Ir substituting for Pd in freestanding pentagonal-structured monolayer PdSe<sub>2</sub>
functional: dielectric-dependent range-separated hybrid r2SCAN
remark: a charge is only barely stable; such values missed their lab check
(+1/0) defect level above the top of the valence band: 0.12 eV
donor ionization energy (+1/0): 2.68 eV
Fermi-level position of the +1/0 charge-state transition, with the vacuum level as zero: -6.17 eV

a-In-Zn-O (cation ratio In:Zn = 1:3), 11 non-hydroxyl O atoms (those within 4 Å of the defect) at interstitial H (charge +1; as a hydroxyl; nearest metals Zn at 2.4 Å, Zn at 2.4 Å, Zn at 2.6 Å, Zn at 2.6 Å and In at 2.6 Å)
functional: DFT (r2SCAN)
remark: not checked against measurements; a learned potential made the glass; without the cell's charged background, about 0.2 eV higher per unit of positive charge
average initial-state O 1s core-level binding energy shift relative to the same atoms in the defect-free structure: 0.07 eV

a-In-Zn-O (cation ratio In:Zn = 1:1), O atom (neighbours Zn at 1.98 Å (which has 4 O), Zn at 1.98 Å (3 O), Zn at 2.08 Å (6 O), In at 2.23 Å (6 O); 2.5 Å from the defect) at an O vacancy holding one H (charge -1; as H on metal; the missing O was bonded to 1 In and 3 Zn; nearest metals Zn at 2.2 Å, Zn at 2.2 Å, Zn at 2.2 Å, In at 2.3 Å and Zn at 2.7 Å)
functional: r2SCAN ΔSCF
remark: not checked against measurements; a learned potential made the glass; it may ionize in a larger cell; metals trap two of the electrons, and in HSE06 such forms are almost never as stable as charge +1; without the cell's charged background, about 0.2 eV higher per unit of positive charge
E<sub>B</sub>(O 1s) − ⟨E<sub>B</sub>(O 1s, defect-free film)⟩: -0.03 eV

beta-silicon nitride, complex formed by a substitutional carbon impurity at the nitrogen site and a silicon antisite on the nitrogen site, charge +1, spin 1/2, on the N site with 3 Si at a mean 1.73 Å and the N site with 3 Si at a mean 1.73 Å, about C1 symmetry, nucleus: N with 3 Si at 1.69 to 1.75 Å, 3.04 Å from the atom with the most spin
functional: r2SCAN on HSE06 geometries
remark: this charge is never the stable one
¹⁴N quadrupole coupling constant e²qQ/h: -1.67 MHz
atomic spin population (Voronoi partitioning): 0.092 electrons

amorphous Ga-Zn oxide (Ga:Zn = 1:2), Zn atom (bonded to 3 O; 2.41 Å from the defect) at an O vacancy (charge +2; the missing O was bonded to 4 Zn; nearest metals Zn at 1.9 Å, Zn at 2.1 Å, Zn at 2.4 Å, Zn at 3.0 Å and Zn at 3.3 Å)
functional: DFT (r2SCAN)
remark: such values missed their lab check; a learned potential made the glass; the sign means little, as η is near 1
⁶⁷Zn C_Q: 45.6 MHz
quadrupolar asymmetry parameter η<sub>Q</sub>: 0.93

P42/nmc-phase Hf<sub>0.5</sub>Zr<sub>0.5</sub>O<sub>2</sub> whose cation sites are 18.8% Tb and whose O sites are 4.69% vacant, the vacancies compensating the dopant, zero stress, one Hf<sub>13</sub>Zr<sub>13</sub>Tb<sub>6</sub>O<sub>61</sub> special quasirandom structure (SQS)
functional: DFT (r2SCAN)
remark: not checked against measurements; the tetragonal cell is distorted, and is tetragonal only on average; nearer to cubic than to tetragonal
average high-frequency dielectric constant ε<sub>∞</sub>: 4.73

am-Ga<sub>2</sub>O<sub>3</sub>, O atom (of a hydroxyl; neighbours Ga at 1.85 Å (which has 4 O), Ga at 1.93 Å (5 O); H at 1.021 Å; 1.02 Å from the defect) at interstitial H (charge +1; as a hydroxyl; nearest metals Ga at 2.3 Å, Ga at 2.3 Å, Ga at 2.5 Å, Ga at 2.5 Å and Ga at 3.1 Å), broadening = 1 eV, energy calibrated to expt. ZnO peak
functional: LAK with a full core hole on r2SCAN geometries
remark: such values missed their lab check; a learned potential made the glass
E<sub>onset</sub> (O K-edge, σ = 0.25 Mb): 533.62 eV
O K-edge XAS centroid (528–548 eV): 540.19 eV
X-ray absorption peak energy E<sub>p</sub> (O K edge, 1st of 4 peaks): 534.7 eV
hν at the 2nd of 4 O K-edge absorption maxima: 539.4 eV
hν at O K-edge XAS peak 3 of 4: 541.0 eV
energy position of peak 4 of 4 in the O K-edge X-ray absorption near-edge structure: 545.5 eV

the aqueous oxidation of the Zn-Te bond of Zn(OH)(H2O)2-TeH (a cluster model of ZnTe) by H2O2, 3 further explicit waters, etchant at 1 mol/L, multistep oxidation
functional: ωB97M-V/SMD//B3LYP-D4
remark: this method missed its lab check; probably too high, as this functional overestimates saddles with a long O-O bond; the metal has fewer neighbors than in many solids, so may react far more easily than its film; the metal may hold too few waters; ωB97M-V's barriers on metals are below measured ones
free energy of activation ΔG<sub>act</sub> (25 °C, max. rise from reactants or any prior minimum): 97.3 kJ/mol
common logarithm of the transition-state theory (TST) rate per bond per second in 1 molar etchant at 25 °C: -4.3